Computed values

| crystal | symmetry | case | functional | result |
|---|---|---|---|---|
| Fe₆NbTi₅ | Immm, no. 71 | - | r²SCAN | net magnetization 0.09 Bohr magnetons per atom |
| SnCaCl₆ | R3̄, no. 148 | keeping the CaTiCl₆ lattice | r²SCAN | C33 55.43 GPa; C44 22.68 GPa; Poisson's ratio ν_H in the Hill approximation 0.286; longitudinal sound speed in the polycrystalline material 4.157 km s⁻¹; isotropic aggregate V_S 2.275 km s⁻¹; Debye temperature Θ_D from the average sound velocity 257.4 K |
| Ga₂Zn₃CdAg₂S₈ | P1, no. 1 | under 2 GPa pressure | SevenNet-l3i5+D3(BJ) (machine-learned potential) | cell volume per atom 20.5 Å3/atom |
| HfTiV2N4 | Pmm2 | +1.6% uniaxial strain along [001] | r²SCAN | cell volume per atom 9.8 Å3/atom |